DFT results

1. Co3Ti3Si2Ge in P-6, hexagonal: MACE-MPA-0 (machine-learned potential) G_VRH 75.17 GPa, isotropic Young's modulus in the Voigt–Reuss–Hill (VRH) scheme 198.8 GPa, Γ-point frequency of the computational cell's topmost phonon branch 409.5 cm^-1, enthalpy of mixing ΔH_mix from the P-62m end members TiCoGe and TiCoSi 0.140 meV per atom, Poisson's ratio from the Hill-averaged bulk and shear moduli 0.322, aggregate compressional wave velocity V_P 6.765 km s⁻¹
2. In3GaAs2Sb2 in Pmm2: PET-MAD-S 1.6 (machine-learned potential) G_VRH 24.56 GPa, isotropic Young's modulus in the Voigt–Reuss–Hill (VRH) scheme 63.28 GPa, Poisson's ratio from the Hill-averaged bulk and shear moduli 0.288, theoretical Vickers hardness (H_v, empirical model) 3.709 GPa, aggregate compressional wave velocity V_P 3.848 km s⁻¹, transverse sound velocity v_t of the polycrystalline aggregate 2.099 km s⁻¹